Calculated properties

[r2SCAN] hexagonal ScRu6P4 (10-10) surface (P-6m2, No. 187), terminated by 2 P over Ru: work function = 5.1 eV
[r2SCAN] La2PdAu3Ge4 (P4mm), (001) surface, ending in half a plane of La over Au and, on the other side, ending in half a plane of La over Ge: mean surface energy = 1.39 J/m², mean tensile surface stress averaged over directions = 0.4 N/m
[r2SCAN with HSE06 band edges] Rb2In2(Te4O10)(TeO3)2 (P-1), interstitial H: transition level above valence band (+1/0) = 2.84 eV, transition level below conduction band (+1/0) = 1.47 eV
[r2SCAN+U+rVV10] monoclinic SrVI4 (C2/m, No. 12): energy of formation = -1.3 eV per atom
[r2SCAN] cubic CaCr2Al20 (110) surface (Fd-3m, No. 227), terminated by 5 Al over 2 Al: work function = 4.2 eV
[r2SCAN with HSE06 band edges] In2S3 (I41/amd), Zr on In's site, site 16h at 0 0.02 0.67, in the growth that favours it most (remark: further charges may be stable): formation energy with Fermi level at valence band top (charge +1) = -1.19 eV, formation energy with Fermi level at valence band top (charge 0) = 0.66 eV
[r2SCAN with HSE06 band edges] tetragonal CuBO2 (I-42d, No. 122), Cl-for-O substitution (ClO), in the growth environment that most promotes this defect: formation energy with Fermi level in mid gap = 3.63 eV
[r2SCAN with HSE06 band edges] Dy3AgGeS7 (P63), Zr on Dy's site, in the growth that favours it most: formation energy with Fermi level in mid gap = 0.98 eV
[r2SCAN] Nb2PtGa3 (P63/mmc), (10-11) surface, ending in Nb over NbGa: work function = 3.9 eV
[r2SCAN] hexagonal Mg2Cu3Si (P6_3/mmc, No. 194), dilute Ti impurity (remark: it replaces Mg; with a chemical potential of -0.55 eV for the replaced atom): heat of solution from its element = -0.63 eV
[r2SCAN] TiCr2 (Fd-3m), (311) surface, ending in half a plane of Cr over Ti: tensile surface stress averaged over directions = 2.5 N/m
[r2SCAN] Hf2ZrN (Cmmm), (100) surface, ending in Hf2ZrN over Hf2ZrN: tensile surface stress averaged over directions = 3.1 N/m